Calculated properties

calcium- and hafnium-codoped wurtzite GaN, with 16.7% and 16.7% of cation sites occupied, respectively ((0001) monodomain film, in-plane biaxial strain -2%, a single quasi-random Ga32Ca8Hf8N48 configuration) was studied in DFT (LDA) (remark: the same calculation in r2SCAN+rVV10 missed its lab check), where its piezoelectric constant d33,f of a clamped film (along its normal) equals 3.45 pm/V. Hf-substituted wurtzite AlN (cation-site fraction 6.25%) with compensating cation vacancies (cation-site fraction 2.08%) ((0001) monodomain film, in-plane biaxial strain -3%, a single quasi-random Al44Hf3N48 configuration) was studied in DFT-PBEsol (remark: the same calculation in r2SCAN+rVV10 missed its lab check), where its piezoelectric constant d33,f of a clamped film (along its normal) equals 3.02 pm/V. Within DFT-HSE06, polar orthorhombic (Pca21) ZrO2 with Gd on 12.5% of the cation sites and Ta on 12.5% of the cation sites (stress-free, one quasi-random Zr24Gd4Ta4O64 cell, single domain, axis 1 the long one and 3 along the polarization as counted from fluorite) (remark: not checked against measurements) is found to have a piezoelectric constant d33,f of a clamped film (along c) of -6.88 pm/V. Within DFT-r2SCAN, polar orthorhombic (Pca21) HfO2 ((001) film at +1% biaxial strain, single domain, axis 1 the long one and 3 along the polarization as counted from fluorite) (remark: not checked against measurements) is found to have a piezoelectric constant d33,f of a clamped film (along its normal) of -4.12 pm/V. Within r2SCAN+rVV10, polar orthorhombic (Pca21) Hf0.5Zr0.5O2 with Lu on 6.25% of the cation sites and compensating vacancies on 1.56% of the O sites (single-domain (001) epitaxial film at 0% in-plane biaxial strain, single Hf15Zr15Lu2O63 SQS, 1 ∥ long axis, 3 ∥ polarization defined relative to the fluorite phase) (remark: not checked against measurements) is found to have a piezoelectric constant d33,f of a clamped film (along its normal) of -3.50 pm/V. Within DFT (LDA), polar orthorhombic (Pca21) HfO2 with Lu on 6.25% of the cation sites and compensating vacancies on 1.56% of the O sites (single-domain (001) epitaxial film at 0% in-plane biaxial strain, single Hf30Lu2O63 SQS, 1 ∥ long axis, 3 ∥ polarization defined relative to the fluorite phase) (remark: not checked against measurements) is found to have a piezoelectric constant d33,f of a clamped film (along its normal) of -3.38 pm/V. wurtzite AlN with 8.33% Sc on the cation sublattice ((0001) monodomain film, in-plane biaxial strain -2%, a single quasi-random Al44Sc4N48 configuration) was studied in DFT-PBEsol (remark: not checked against measurements), where its piezoelectric constant d33,f of a clamped film (along its normal) equals 3.79 pm/V. Within r2SCAN+rVV10, zinc- and hafnium-codoped wurtzite GaN, with 8.33% and 8.33% of cation sites occupied, respectively ((0001) monodomain film, in-plane biaxial strain 0%, a single quasi-random Ga40Zn4Hf4N48 configuration) (remark: this method missed its lab check) is found to have a piezoelectric constant d33,f of a clamped film (along its normal) of 3.55 pm/V.